Calculated properties

Formula; Space group; System; Functional; Remark; Result
α-Al2O3; R-3c; Zr–Ga complex (Zr_Al–Ga_Al), charge 0, spin 1/2, about C1 symmetry, nucleus: Al with 6 O at 1.82 to 1.98 Å, 3.64 Å from the atom with the most spin; DD-PBE0 on HSE06 geometries; "this charge is never the stable one; the isotropic part lacks core polarization"; "²⁷Al isotropic hyperfine coupling constant 14.7 MHz; ²⁷Al dipolar hyperfine coupling b (A_∥ = a_iso + 2b) 0.89 MHz"
V_O defect in the interface region of Al2SiO5 on GaN(0001); -; in a-Al2SiO5, 0.8 Å from interface 1 with the Ga face (0001) of GaN, bonded to 2 Al and 1 Ga; DFT-HSE06; "one site in one model; this method missed its lab check"; "thermodynamic charge transition level ε(+1/0) referenced to the GaN valence band maximum 2.73 eV; distance below the GaN CBM of the Fermi level at which charge states +1 and 0 have equal formation energy 0.48 eV; (+1/0) charge transition level above the VBM of amorphous Al2SiO5 3.53 eV; E_CBM(a-Al2SiO5) − ε(+1/0) 2.19 eV"
an In vacancy near the interface of Al2O3 on cation-terminated In0.5Ga0.5As(001); -; 9.3 Å into the In0.5Ga0.5As from interface 2, the lower cation-terminated (001) face of In0.5Ga0.5As against Al2O3, at a site bonded to 4 As; DFT-r2SCAN; "one site in one model; shallow levels aren't counted; the defect moves or rebonds away from this site"; "thermodynamically stable charge state for E_F at the In0.5Ga0.5As valence band maximum 1 e; stable charge state at the CBM of In0.5Ga0.5As -2 e"
diffusion of the pair of substitutional In and a vacancy on Al sites along the Σ3 (112)[1-10] symmetric tilt grain boundary in L12 Al3Sc; -; -; DFT-PBEsol; not checked against measurements; segregation energy referenced to the identical defect in bulk Al3Sc (negative values favor segregation) -0.35 eV
near-interface Ge dangling bond backed by three Ge, GeO2 on Ge(001); -; 1.5 Å into the Ge from interface 2, total charge 0, reaction: Ge-H + H2O → Ge-OH + H2; DFT-r2SCAN; "one path at one site in one model; not checked against measurements"; forward barrier height 1.86 eV
(101)-oriented alpha-cristobalite SiO2 with 4.9 Q3 Si-OH surface sites per nm²; -; "band of the rock of CH3 bonded to N (mixed with the antisymmetric deformation of CH3 bonded to N; the highest in wavenumber of 3 such; 3 modes per cell) at the reacting site after the step La-O-H* + Hf(NMe2)4 → La-O-Hf(NMe2)3* + HNMe2 (earlier: LaCp3 binds at O-H and loses Cp as CpH, then H2O replaces the grafted group's Cp with OH, releasing CpH (twice)), computational cell 1.6 nm² in area"; rev-vdW-DF2; "not checked against measurements; other bonds also changed, which the equation doesn't show; the product may have lower forms"; out-of-plane IR intensity per cell 7.3 km/mol
gaseous Mo(C2H4); -; name: (ethylene)molybdenum; G0W0@ωB97X-D3(BJ)//ωB97X-D3(BJ); not checked against measurements; "ionisation energy of occupied level 7, counted from the highest, degenerate levels grouped 13.6 eV; ionisation energy of occupied level 8, counted from the highest, degenerate levels grouped 14.8 eV; ionisation energy of occupied level 9, counted from the highest, degenerate levels grouped 18.5 eV; ionisation energy of occupied level 10, counted from the highest, degenerate levels grouped 22.7 eV"
polar orthorhombic (Pca21) HfO2 with Mg on 6.25% of the cation sites and compensating vacancies on 3.12% of the O sites; -; (111) film at 0% biaxial strain, one quasi-random Hf30Mg2O62 cell, uniform polarization reversal through the tetragonal structure; DFT-PBEsol; "not checked against measurements; the tetragonal structure is distorted"; "ΔE_sw (switching barrier) 44.4 meV per formula unit; total energy change on polarization reversal with the dopant configuration frozen 2.7 meV per formula unit; spontaneous polarization P_s (half the switched charge along c) 46.9 μC/cm2"
bare TiN(100) modified by 3:1 Cl-for-N replacement (5.6/nm²); -; recoil ejection of TiCl3 from the surface, one trajectory at 0 K in a 0.71 nm² cell, TiCl3 recoiling as a unit along the outward normal with 0.7788 eV, with 2 Ti-Cl bonds to the surface and Ti 1.39 Å under the highest atom, departing fragment: kicked atoms with clinging ligands, less any broken away; r2SCAN molecular dynamics; may be off, as the trajectory didn't conserve energy well; "restoring force on the departing fragment at 66.94 fs 0.86 eV/Å; restoring force on the departing fragment at 210.09 fs 0.13 eV/Å; restoring force on the departing fragment at 381.32 fs -0.46 eV/Å; restoring force on the departing fragment at 541.31 fs 0.29 eV/Å"
hydroxylated monoclinic ZrO2(001), with 7.5 bridging OH per nm², after replacing 1.9 OH per nm² by F; -; periodic surface cell, 1.07 nm² in area; r2SCAN+rVV10; -; "avg. Bader partial charge, added F on 2 Zr -0.77 e; mean bonded F-Zr interatomic distance, added F attached to 2 Zr 2.149 Å"
Cl diffusion along the coincidence interface of Ir(111) with N-terminated wurtzite AlN(000-1); -; 4:3 coincidence cell, rotation angle 30°, AlN strained by 1% and 1%; DFT-r2SCAN; "this method missed its lab check; an idealized interface"; "relative energy of substitutional Cl, referenced to the most stable Cl state there 0.06 eV; ΔE_int for Cl (interstitial or interstitialcy, relative to the most stable Cl state there) 0.00 eV"
Mn6 cluster on Al(111); -; unreacted on the surface; RPBE; "the same calculation in r2SCAN+rVV10 missed its lab check; a larger cell may hold a lower, longer shape; rests on an intact structure that is metastable against reacting with the surface"; flat-lying to heaped or upright conversion energy 0.25 eV
N2H4 on fluorinated anatase TiO2(101), 5.2 terminal + 5.2 bridging F per nm²; -; intact molecule, surface coverage 0.86 nm^-2; HSE06-D3//r2SCAN+rVV10; not checked against measurements; adsorption energy E_ads (negative = exothermic) -0.86 eV
ZrO2:(Al,W) in the polar Pca2₁ phase, on 6.25% and 3.12% of cation sites respectively; -; fully relaxed, one Zr29Al2WO64 SQS, uniform switching through the tetragonal P4_2/nmc structure; DFT-r2SCAN; "the same calculation in r2SCAN+rVV10 missed its lab check; the tetragonal structure is distorted; real films switch at far lower fields"; "theoretical intrinsic coercivity from the steepest slope of the polarization-reversal path, forward 10.8 MV/cm; E_c (intrinsic, max. path slope, backward) 5.1 MV/cm"
interstitial C near the interface of amorphous Al2O3 on amorphous InGa3Zn2O8; -; 0.8 Å into the amorphous InGa3Zn2O8 from interface 2, bonded to 1 Ga + 2 O at charge +2, bonded to 1 Ga + 1 In + 1 O at charge 0, Fermi level at the VBM of amorphous InGa3Zn2O8, against graphite; DFT-HSE06; "one site in one model; includes a wider rearrangement of the stack; not checked against measurements"; formation energy of the +2 charge state -3.75 eV
CH3C(O)O on Ir(100); -; -; optB88-vdW//rev-vdW-DF2; the same calculation in rev-vdW-DF2 missed its lab check; formation energy w.r.t. CH4(g) + H2O(g) + H2(g) 1.08 eV
CoCl2(10-14) with one added CoCl2 unit; -; reaction Co(NH3)* + NH3(g) → Co(NH3)2* at the added Co atom (originally bonded to 4 Cl), 1.49 nm² cell; rev-vdW-DF2//r2SCAN+rVV10; "not checked against measurements; its electronic state is in doubt"; reaction energy of ligand uptake -0.85 eV
polar o-Hf0.5Zr0.5O2 co-doped with cation-site La (6.25%) and anion-site H (3.12%); -; fully relaxed, one Hf15Zr15La2O62H2 SQS, uniform switching through the tetragonal P4_2/nmc structure; r2SCAN+rVV10; -; "saddle-point volume per cation site 34.24 Å3; calculated band gap E_g (at the transition state) 4.6 eV"
amorphous InGaZnO_x (In/Ga/Zn molar ratio 2/1/1); -; "In atom (bonded to 5 O; to 6 O without the defect; 2.31 Å from the defect) at an O vacancy holding one H (charge +1; as H on metal; the missing O was bonded to 3 In; nearest metals In at 1.9 Å, In at 2.1 Å, In at 2.3 Å, In at 3.1 Å and Ga at 3.3 Å)"; HSE06 on r2SCAN geometries; "such values missed their lab check, which had only other elements; a learned potential made the glass"; indium-115 quadrupolar coupling C_Q 235 MHz
amorphous In-Ga oxide (In:Ga = 1:1); -; "O atom (neighbours Ga at 1.89 Å (which has 4 O), Ga at 1.93 Å (4 O), Ga at 1.94 Å (4 O); 2.34 Å from the defect) at an O vacancy (charge 0; the missing O was bonded to 2 In and 2 Ga; nearest metals In at 2.0 Å, Ga at 2.0 Å, Ga at 2.4 Å, In at 2.9 Å and In at 3.4 Å)"; DFT-r2SCAN; "not checked against measurements; a learned potential made the glass; with the core hole its sign may differ"; "initial-state O 1s binding energy relative to the average for oxygen in the defect-free film 1.11 eV; O 1s binding energy shift without final-state effects, relative to the same atom in the absence of the defect 0.95 eV"
HfZrO4; Pc; native O interstitial (O_i), overall spin moment 1 μB when the defect charge is -1, 0 μB when it is -2; HISS; "one charge is never the lowest (negative U); the host also self-traps holes; from an extrapolated curve; such barriers missed their lab check, and real ones can be far lower"; height of the crossing point above the initial-state minimum in the configuration coordinate diagram, hole capture at q = -2 0.06 eV
Ti2CN; I41/amd; Ir migration by the vacancy mechanism, an ordered alloy, on Ti's site, paired with a vacancy of Ti; DFT-r2SCAN; "not checked against measurements; activation energies built on it missed their lab check"; "E_m (3D) 4.11 eV; highest saddle-point energy for solute jumps, relative to the most stable solute–vacancy pair 2.99 eV"
gaseous NiCl2(thf); -; name: dichloro(tetrahydrofuran)nickel; G0W0@ωB97X-D3(BJ)//ωB97X-D3(BJ); not checked against measurements; "ionisation energy of occupied level 19, counted from the highest, degenerate levels grouped 13.6 eV; ionisation energy of occupied level 20, counted from the highest, degenerate levels grouped 13.6 eV; ionisation energy of occupied level 21, counted from the highest, degenerate levels grouped 14.1 eV; ionisation energy of occupied level 22, counted from the highest, degenerate levels grouped 14.2 eV; ionisation energy of occupied level 23, counted from the highest, degenerate levels grouped 14.5 eV; ionisation energy of occupied level 24, counted from the highest, degenerate levels grouped 15.2 eV"
amorphous InGaZnO_x (In/Ga/Zn molar ratio 1/3/6); -; "Zn atom (neighbours O at 1.88, 1.93 and 1.99 Å; nearest metal Zn at 2.73 Å; 3.28 Å from the defect) at an O vacancy (charge +2; the missing O was bonded to 2 Ga and 1 Zn; nearest metals Ga at 1.8 Å, Zn at 1.9 Å, Ga at 2.7 Å, In at 3.1 Å and Zn at 3.1 Å)"; HSE06 on r2SCAN geometries; "such values missed their lab check; a learned potential made the glass"; "⁶⁷Zn quadrupolar coupling constant C_Q 40.5 MHz; EFG asymmetry parameter η 0.82"